DFT results

Within PBEsol ΔSCF on r2SCAN+rVV10 geometries, a C atom (in C2H6ClO3Si; bonded to 3 H and O) of the adsorbed product of the step O-SiMe2Cl* + O3 → O-SiMeCl(OOOMe)* (earlier: SiMe2Cl2 binds at O-H and loses Cl as HCl) on α-cristobalite SiO2(101) with 4.9 single silanols per nm² (coverage 0.61 per nm²) (remark: not checked against measurements; the product may have lower forms) is found to have a core-level C 1s binding-energy shift (relative to C bonded to 3 H and Si in gaseous SiMe2Cl2) of 1.64 eV.